DFT results

r2SCAN meta-GGA predicts that Sn3GaNb5 [P6_3/mcm] has an average volume per atom of 18.6 Å3/atom.
NEVPT2 predicts that AlMoReO8 [P3m1] (ion: Cr3+, site: Al) has an E(⁴T_2) of Cr³⁺ of 2.01 eV and a Cr³⁺ ⁴T1(F) band energy of 3.02 eV.
golden rule on k·p from HSE with spin-orbit coupling, exact exchange interpolated by composition predicts that InAs with −2% applied strain has a bimolecular radiative recombination coefficient B of 0.809 10⁻¹⁰ cm³/s.
r²SCAN+rVV10 gives the (100) surface plane of B2 ZnTi a specific surface energy of 2.42 J m⁻².